DFT-PBEsol gives AlPt5 in P4/mmm, no. 123 a theoretical VBM–CBM gap of 0.00 eV.